Relaxed structures from a DFT study of the ligand transfer F* + SOCl2 → Cl* + SOFCl, which hands Cl to a top Hf atom (originally bonded to 5 F and 1 O) on amorphous HfO2 with 6.7 F per nm²

They can include metastable forms and reference structures, such as a clean host or a free molecule. Learned potentials proposed many of the starting structures, and made any amorphous part.

A slab (Cl2F8H6Hf28O56S), relaxed in r2SCAN+rVV10 with the first 49 atoms held:
101
Lattice="11.0452 0 0 -0.3012 10.8186 0 0 0 30" pbc="T T F"
H 3.936 6.808 6
O 4.147 7.473 6.655
H 0.503 1.544 7.021
H 2.618 3.776 7.005
O 1.034 0.885 7.479
O 1.971 3.436 7.627
H 6.892 8.544 7.691
O 1.544 9.102 7.87
O 9.528 8.735 8.066
Hf 3.057 7.979 8.209
H 4.377 10.627 8.22
O 2.018 6.307 8.3
O 4.565 9.685 8.312
O 6.901 8.257 8.61
Hf -0.088 9.996 8.559
O 10.165 4.413 8.75
Hf 2.333 1.742 8.914
O 4.261 1.958 8.916
Hf 1.026 4.792 8.981
H 6.879 6.044 8.958
O 9.872 0.572 9.287
O 6.962 5.309 9.578
O 7.571 2.533 9.751
Hf 8.725 8.243 9.782
O 1.72 0.124 9.932
Hf 5.617 9.168 10.042
O 1.548 3.061 10.13
Hf 8.717 4.309 10.109
O 3.958 7.954 10.117
Hf 5.618 2.347 10.356
O 9.403 6.454 10.389
O 10.53 9.066 10.431
O 5.564 0.263 10.567
Hf 8.797 1.012 10.78
O 7.66 9.826 10.836
O 0.983 5.385 10.872
O 5.046 4.194 10.951
O 6.887 7.56 10.973
O 9.74 2.813 11.216
Hf 6.206 5.764 11.69
O 1.466 8.172 11.661
Hf 0.733 10.249 11.7
Hf -0.152 6.857 11.828
Hf 0.517 3.438 11.92
O 7.726 4.499 11.956
O 4.279 2.079 12.061
O 6.846 1.814 12.203
Hf 3.387 7.977 12.179
O 5.192 9.052 12.168
O 9.936 0.18 12.265
O 0.977 1.486 12.339
O 4.181 6.144 12.363
O 10.289 5.048 12.601
O 2.767 10.185 12.578
Hf 5.172 0.324 12.652
Hf 4.031 3.956 12.823
O 9.395 8.119 12.819
Hf 7.383 8.713 12.755
O 2.048 4.095 13.199
O 6.857 6.842 13.393
Hf 7.386 3.182 13.611
O 6.701 10.46 13.56
O 5.773 4.395 13.664
O 0.405 9.881 13.721
O 0.394 6.859 13.93
Hf 10.724 1.061 13.969
O -0.044 3.142 14.189
O 2.971 8.08 14.233
O 8.795 1.777 14.345
O 4.424 0.129 14.539
O 3.776 2.728 14.551
Hf 10.297 5.124 14.585
O 8.31 4.731 14.749
Hf 2.222 10.094 14.735
Hf 10.12 8.601 14.765
O 7.871 8.661 14.941
O 1.523 1.149 15.016
O 6.412 1.923 15.002
Hf 1.89 3.284 15.147
Hf 7.784 0.261 15.238
Hf 7.49 6.594 15.246
O 9.532 10.518 15.347
O 3.31 5.153 15.397
Hf 1.906 6.846 15.405
O 9.484 6.808 15.621
O 0.85 5.033 15.819
F 5.477 7.113 15.775
Hf 4.623 1.593 15.919
O 0.947 8.604 15.868
F 3.017 10.815 16.636
F 6.272 0.141 16.681
F 5.207 3.506 16.804
Hf 4.637 5.487 16.786
F 2.875 2.593 16.882
F 6.779 5.544 16.913
O -0.004 2.532 16.977
F 3.174 7.055 17.052
S 10.938 1.223 17.591
Cl 8.815 1.004 17.956
F 4.222 5.282 18.624
Cl 0.464 1.44 19.549
